DFT results

PET-MAD-S 1.6 (machine-learned potential) gives Ba₃Ag₂Au₂In₂ in Cm, no. 8 a bulk modulus of 39 GPa.
r²SCAN gives Zr2Si2TeS in P4mm a bulk modulus of 73 GPa.
PET-OMat-S (machine-learned potential) predicts that NbCr₅RuPd in Pmm2, no. 25 has a bulk modulus of 167 GPa.
PBEsol gives YAgSSe in P21 a bulk modulus of 64 GPa.
vdW-DF2 predicts that GaAl3AsP2Bi in Cm has a bulk modulus of 52 GPa.
MACE-MPA-0 (machine-learned potential) gives Pd2NiF8 in C2/m (remark: not the ground state) a bulk modulus of 64 GPa.
MACE-MPA-0 (machine-learned potential) gives NiPd₅InSn in Amm2, no. 38 a bulk modulus of 135 GPa.
PBEsol predicts that Sc₃Zn₂In in P4/mmm, no. 123 has a bulk modulus of 81 GPa.
PET-OMAD-S (machine-learned potential) gives HfTi₂Al₄ in I4/mmm, no. 139 a bulk modulus of 103 GPa.
MACE-MPA-0 (machine-learned potential) predicts that CrRu2 in C2/m has a bulk modulus of 260 GPa.
PET-MAD-S 1.6 (machine-learned potential) predicts that Cd₄Sn₂Se₃S₅ in Pm, no. 6 has a bulk modulus of 29 GPa.
PET-OMat-S (machine-learned potential) predicts that ZrTiVN₄ in Cmc2₁, no. 36 has a bulk modulus of 186 GPa.
rVV10 predicts that TaMoS₂Se₂ in P2/m, no. 10 has a bulk modulus of 51 GPa.
PBEsol predicts that In₃Al₂N₄As in R3m, no. 160 has a bulk modulus of 123 GPa.
HSE06 predicts that Li₂Cd₂In₂Te₅Se in P1, no. 1 has a bulk modulus of 30 GPa.
r²SCAN predicts that Sc₃Ag₃Te₄Se₂ in C2/m, no. 12 has a bulk modulus of 58 GPa.
PET-OMat-S (machine-learned potential) predicts that V₄Ru₄Ni₅ in I4/m, no. 87 has a bulk modulus of 216 GPa.
PBEsol predicts that CaSn₂Te₃ in P-3m1, no. 164 has a bulk modulus of 44 GPa.
MACE-MPA-0 (machine-learned potential) gives Co₅Pt₆Ni in Immm, no. 71 a bulk modulus of 233 GPa.
PBEsol predicts that Fe2Co3Pd2 in C2/m has a bulk modulus of 211 GPa.
SevenNet-0 (machine-learned potential) predicts that Y₅Ir₄Ni in P4/mmm, no. 123 has a bulk modulus of 113 GPa.
PBEsol gives double perovskite La₂CoPtO₆ a bulk modulus of 177 GPa.
PET-OMat-S (machine-learned potential) predicts that ordered Ru₂Si₀.₇₅Ge₀.₂₅ in Pm, no. 6 has a bulk modulus of 249 GPa.
EAM (force field) predicts that FeCo₄Al₅ in P4/mmm, no. 123 has a bulk modulus of 126 GPa.
MACE-MPA-0 (machine-learned potential) predicts that La₃In₂ in Immm, no. 71 has a bulk modulus of 38 GPa.
rVV10 gives Pt3PdSe8 in R-3m a bulk modulus of 44 GPa.
PET-OMat-S (machine-learned potential) gives MnNb2Ge in Ama2 a bulk modulus of 174 GPa.
PBEsol gives ordered Cs₀.₂Rb₀.₈I in Immm, no. 71 a bulk modulus of 11 GPa.
rigid-ion Morse (force field) gives LiNbO3-type ZnGeO3 in R3c a bulk modulus of 236 GPa.
PET-OMat-S (machine-learned potential) gives RhCo in P4/mmm, no. 123 a bulk modulus of 68 GPa.
PBEsol predicts that ordered Bi₂Se₀.₅Te₂.₅ in C2/m, no. 12 has a bulk modulus of 27 GPa.
GFN1-xTB (tight binding) predicts that In₅Al₂NP₆ in Cm, no. 8 has a bulk modulus of 70 GPa.